## Si(nPr)Cl3 adsorbed on amorphous SiO2 with 4.1 OH per nm², coverage 0.69 per nm², intact
r2SCAN+rVV10 results
remark: one small patch, and a learned potential made the glass; the surface is metastable, as it has a lower form
energy cost of deforming the surface to its adsorbed geometry: 0.07 eV
E(adsorbate in adsorbed geometry) − E(relaxed free adsorbate): 0.02 eV
ΔE_int of the deformed adsorbate and slab: -0.92 eV
E_c^nl contribution to E_ads: -0.51 eV